{"formula": "polar orthorhombic (Pca21) ZrO2 with Lu on 6.25% of the cation sites and compensating vacancies on 1.56% of the O sites", "case": "(111) film at +2% biaxial strain, one quasi-random Zr30Lu2O63 cell, uniform polarization reversal with the polar and spacer layers swapping roles", "xc": "r2SCAN+rVV10", "volume per cation site (at the transition state) [Å³]": 34.67, "calculated band gap (at the transition state) [eV]": 4.06}
{"formula": "a-SiOₓ with x = 1.75 and one extra Mg atom", "case": "charge +1, Fermi level at mid-gap, mean over cells' lowest sites", "xc": "r2SCAN meta-GGA", "remark": "not checked against measurements; the glass is a bond-switching model", "solution energy (against bulk Mg) [eV]": 1.37, "solution energy (against a free Mg atom) [eV]": -0.34}
{"formula": "InAl3P4", "sg": "P-43m, #215", "case": "F-for-P substitution, an ordered alloy", "xc": "r2SCAN meta-GGA", "distance from the F atom to its nearest neighbour, Al (charge +2) [Å]": 1.92, "displacement of the F atom from the lattice site (charge +2) [Å]": 0.84, "distance from the F atom to its nearest neighbour, Al (charge 0) [Å]": 1.88, "displacement of the F atom from the lattice site (charge 0) [Å]": 1.25}
{"formula": "gallium(III) arsenide", "sg": "F-43m, #216", "case": "Mg_Ga at the Ga core of the vacancy-type Frank partial dislocation, Burgers vector 1/3⟨111⟩, line along ⟨110⟩, fault plane (111), lowest core structure found, one defect per 16.0 Å of line", "xc": "HSE06 on r2SCAN geometries", "remark": "not checked against measurements; includes the potential of a charged line, which depends on the cell", "transition level above the bulk valence band (+1/-1, at the core) [eV]": 0.30}
{"formula": "intermediate in the aqueous oxidation of the Si-Si bond of SiH(SiH3)(OH)-SiH3 (a cluster model of silicon) by H2SO5", "case": "3 further explicit waters, etchant at 1 mol/L, its parts already together, multistep oxidation; at this point: adduct", "xc": "B3LYP-D4/C-PCM", "Si-Si distance (bond to the leaving group) [Å]": 2.348}
{"formula": "niobium(IV) carbide", "sg": "Fm-3m, #225", "case": "Pd-for-Nb substitution", "xc": "r2SCAN meta-GGA", "remark": "not checked against measurements", "solution energy (against bulk Pd and bulk Nb) [eV]": 4.62}
{"formula": "boron nitride", "sg": "F-43m, #216", "case": "B on the N site, charge +3, spin 1/2, about C1 symmetry, nucleus: B with 3 N at 1.48 to 1.60 Å and 1 B at 1.67 Å, 1.67 Å from the atom with the most spin", "xc": "HSE06 hybrid DFT", "remark": "this charge is never the stable one; in a test radical the isotropic part was over 25% off the all-electron value", "isotropic ¹¹B hyperfine coupling a [MHz]": 36.5, "axial ¹¹B hyperfine coupling b (A∥ = a + 2b) [MHz]": 12.5}
{"formula": "the aqueous oxidation of the Si-Si bond of SiH(OH)2-SiH3 (a cluster model of silicon) by H2O2 with NH3", "case": "3 further explicit waters, etchant at 1 mol/L, its parts already together, multistep oxidation", "xc": "DLPNO-CCSD(T)/CBS//B3LYP-D4 plus ωB97M-V/SMD solvation", "remark": "this method missed its lab check", "Gibbs energy of the reactant complex relative to the separated reactants (25 °C) [kJ/mol]": 23.8, "Gibbs energy of the first transition state relative to the separated reactants (Si-O forms, 25 °C) [kJ/mol]": 49.3, "Gibbs energy of the intermediate relative to the separated reactants (adduct, 25 °C) [kJ/mol]": 33.7, "Gibbs energy of the second transition state relative to the separated reactants (Si-O forms, Si-Si breaks, O-O breaks and 2 H transfers, 25 °C) [kJ/mol]": 42.8, "Gibbs energy of the product complex relative to the separated reactants (25 °C) [kJ/mol]": -539.5}
{"formula": "monoclinic ZrO2", "sg": "P21/c", "case": "Pt on Zr's site, charge -1, spin 1/2, about C1 symmetry, nucleus: O with 2 Zr at 1.99 to 2.07 Å and 1 Pt at 2.28 Å, 2.28 Å from the atom with the most spin", "xc": "r2SCAN on HSE06 geometries", "remark": "this charge is never the stable one", "quadrupole coupling eQVzz/h of ¹⁷O [MHz]": -3.03, "net spin on the atom (in its Voronoi cell) [electrons]": 0.127}
{"formula": "GaN (10-10) surface, otherwise clean", "case": "reaction NH3(g) + Cl* → NH2* + HCl(g) (exchange with a surface group; the molecule's H atom bonds to the surface group's Cl atom, and the rest of the molecule stays on the surface) at a surface Ga atom, a neighbouring N bears H, 1.32 nm² cell", "xc": "r2SCAN+rVV10", "remark": "not checked against measurements; a higher saddle may lie on the way; the barrier may be largely the molecule's release from another site", "activation barrier (from the adsorbed state) [eV]": 2.93, "transition-state energy (relative to the separated reactants) [eV]": 1.03, "reverse barrier (from the adsorbed products) [eV]": 0.21, "overall barrier (largest rise from any state to a later one, desorption included) [eV]": 3.39}
{"formula": "gas-phase ion-pair formation e⁻ + InMe2(SiMe3) → InMe(SiMe3)⁺ + CH3⁻ + e⁻", "xc": "CCSD(T)//ωB97X-D3(BJ)", "remark": "not checked against measurements", "thermochemical threshold energy at 0 K [eV]": 8.02}
{"formula": "C", "sg": "Fd-3m", "case": "Si on C's site next to a vacancy of C, charge -1, spin 1/2, about C2h symmetry, nucleus: C with 4 C at 1.53 to 1.55 Å, 2.46 Å from the atom with the most spin, mean of 4 alike", "xc": "r2SCAN on HSE06 geometries", "net spin on the atom (in its Voronoi cell) [electrons]": 0.015}
{"formula": "the gas-phase ligand exchange NbH3Cp2 + AlH3 → NbH4Cp + AlH2Cp", "xc": "PW6B95-D3(BJ)//ωB97X-D3(BJ)", "remark": "not checked against measurements", "transition-state enthalpy at 298 K (relative to the separated reactants, singlet path, step 1 of 2) [kJ/mol]": 61.3}
{"formula": "Al(CH3)2Br adsorbed on Al-terminated D023-ZrAl3(110)", "xc": "detailed balance with unit sticking on optB88-vdW//rev-vdW-DF2", "remark": "the same calculation in rev-vdW-DF2 missed its lab check on binding energies; some starts fell apart, so it may be short-lived", "log10 of the desorption rate constant in s⁻¹ (200 °C)": 2.7, "log10 of the desorption rate constant in s⁻¹ (300 °C)": 5.3, "log10 of the desorption rate constant in s⁻¹ (400 °C)": 7.1}
{"formula": "amorphous In-Ga-Zn oxide (In:Ga:Zn = 5:1:3)", "case": "In atom (neighbours O at 2.08, 2.11, 2.14, 2.17 and 2.21 Å; nearest metal Zn at 3.00 Å; 2.44 Å from the defect) at an O vacancy (charge +2; the missing O was bonded to 3 In and 1 Zn; nearest metals Zn at 2.2 Å, In at 2.4 Å, In at 2.5 Å, In at 2.6 Å and In at 3.0 Å)", "xc": "r2SCAN meta-GGA", "remark": "not checked against measurements; a learned potential made the glass; without the cell's charged background, about 0.2 eV higher per unit of positive charge; with the core hole its sign may differ", "initial-state In 1s binding-energy shift (relative to its element's mean in the defect-free film) [eV]": 0.54, "initial-state In 1s binding-energy shift (relative to the same atom without the defect) [eV]": 0.41}
{"formula": "Ti(N(CH3)2)3Cp adsorbed on Si-terminated C54-TiSi2(111) precovered with 8.8 Si per nm²", "case": "1.82 nm² cell", "xc": "rev-vdW-DF2", "remark": "this method missed its lab check on clean surfaces; the search may have missed a lower arrangement of the layer", "formation energy (against Ti(N(CH3)2)3Cp(g)) [eV]": -1.48, "change in adsorption energy from the clean surface (positive if weaker) [eV]": -0.24}
{"formula": "rutile SnO2", "sg": "P42/mnm", "case": "Zn on Sn's site next to interstitial H, in its lowest form at each charge", "xc": "HSE06 hybrid DFT", "remark": "not checked against measurements", "relaxation volume (charge -1, Fermi level at the valence band top) [Å³]": 3.5, "relaxation volume (charge -1, Fermi level at the conduction band bottom) [Å³]": -5.4, "slope of the formation energy with tensile biaxial strain in the (001) plane (charge -1, Fermi level at the valence band top) [meV/%]": -85, "slope of the formation energy with tensile strain under uniaxial stress along [100] (charge -1, Fermi level at the valence band top, minimum over orientations) [meV/%]": -23, "slope of the formation energy with tensile strain under uniaxial stress along [100] (charge -1, Fermi level at the valence band top, maximum over orientations) [meV/%]": -12}
{"formula": "amorphous In-Ga-Zn-O (In:Ga:Zn = 2:1:1)", "case": "In atom (bonded to 6 O at 2.10 to 2.48 Å), defect-free, quenched sample 8", "xc": "r2SCAN with semicore states", "remark": "such values missed their lab check, which had only other elements; a learned potential made the glass", "quadrupole coupling C_Q of ¹¹⁵In [MHz]": 109}
{"formula": "adsorbed BH on Pt(111)", "xc": "RPBE//rev-vdW-DF2", "remark": "the same calculation in rev-vdW-DF2 missed its lab check", "formation energy (against BH3(g) and H2(g)) [eV]": -2.02}
{"formula": "wurtzite AlN co-doped with Ca (12.5% of cation sites) and Sn (12.5% of cation sites)", "case": "stress-free, one quasi-random Al36Ca6Sn6N48 cell, uniform polarization reversal through the layered hexagonal structure", "xc": "DFT (PBEsol)", "remark": "the same calculation in r2SCAN+rVV10 missed its lab check; real films switch at far lower fields", "intrinsic coercive field from the path's steepest slope (forward) [MV/cm]": 24.9, "intrinsic coercive field from the path's steepest slope (backward) [MV/cm]": 22.5}
{"formula": "hafnium zirconate", "sg": "Pc, #7", "case": "Cr-for-Hf substitution, net spin 2 μB at charge 0 and 3 μB at charge -1", "xc": "HSE06 hybrid DFT", "remark": "the host also self-traps holes; such barriers missed their lab check, and real ones can be far lower", "classical capture barrier from the configuration-coordinate curves (hole capture at charge -1) [eV]": 0.08, "Marcus capture barrier (hole capture at charge -1) [eV]": 0.03}
{"formula": "bare Re(0001)", "case": "C atom (in C3H9Si; bonded to 3 H and Si; one of 2 alike) of the adsorbed product of the step SiMe3(NMe2) → SiMe3* + NMe2*, coverage 0.95 per nm²", "xc": "RPBE ΔSCF on r2SCAN+rVV10 geometries", "remark": "not checked against measurements; the product may have lower forms", "core-level C 1s binding-energy shift (relative to C bonded to 3 H and Si in gaseous SiMe3(NMe2), after adding the adsorbate-free surface's work function) [eV]": -1.08}
{"formula": "amorphous InZnO_x (In/Zn = 1/2)", "case": "In atom (bonded to 6 O; 3.40 Å from the defect) at an O vacancy holding one H (charge -1; as H on metal; the missing O was bonded to 4 Zn; nearest metals Zn at 1.6 Å, Zn at 1.6 Å, Zn at 1.8 Å, Zn at 2.1 Å and Zn at 3.3 Å)", "xc": "r2SCAN meta-GGA", "remark": "such values missed their lab check, which had only other elements; a learned potential made the glass; it may ionize in a larger cell; metals trap two of the electrons, and in HSE06 such forms are almost never as stable as charge +1", "quadrupole coupling C_Q of ¹¹⁵In [MHz]": -62, "field-gradient asymmetry η": 0.35}
{"formula": "outward migration of boron at the Al/Rh-terminated (110) surface of RhAl", "case": "1.3 B atoms/nm², from its most stable site up to 2.15 Å deep to that on the surface", "xc": "RPBE + harmonic transition-state theory on rescaled rev-vdW-DF2 geometries and vibrations", "remark": "not checked against measurements; run without spin, though it may be magnetic", "log10 of the rate constant in s⁻¹ (200 °C)": 12.2, "log10 of the rate constant in s⁻¹ (300 °C)": 12.3, "log10 of the rate constant in s⁻¹ (400 °C)": 12.4}